crystal  symmetry  functional  remark  mixing energy relative to Cu₂ZnSiTe₄ and Ag₂ZnSiTe₄ in the I4̄2m structure [meV per atom]
monoclinic AgCu₃Si₂Te₈Zn₂  C2  HSE06 hybrid DFT  doubtful: it includes the strain energy of another functional's geometry  4.640
monoclinic AgCuSiTe₄Zn  C2  DFT (PBEsol)  -  2.391